DFT results

harmonic transition-state theory on optB88-vdW//rev-vdW-DF2 gives the elementary step CH₂CHCH₂O* + O* → CH₂CHCHO* + OH* on Ru(0001) (remark: the same calculation in rev-vdW-DF2 missed its lab check on barriers) a lg(kf/s⁻¹) at 200 °C, site-normalised, unit coverages of -2.8, a lg(kf/s⁻¹) at 300 °C, site-normalised, unit coverages of 0.1, a lg(kf/s⁻¹) at 400 °C, site-normalised, unit coverages of 2.1 and a log10 of the reverse reaction rate per site in s⁻¹ at unit coverages and 300 °C of 1.7.
harmonic transition-state theory on rev-vdW-DF2 predicts that the reaction MoO2(acac)2* → MoO2(acac)* + acac* on Mo(111) (acac: acetylacetonate) (remark: this method missed its lab check on barriers; no saddle, as the path falls straight to the products) has a log10 kf(200 °C) in s⁻¹ of 10.8, a log10 kf(300 °C) in s⁻¹ of 11.2, a log10 kf(400 °C) in s⁻¹ of 11.4, a log10 of the reverse reaction rate per site in s⁻¹ at unit coverages and 300 °C of -0.2 and a log10 γ at 300 °C, γ = reaction probability per gas-surface collision of 0.0.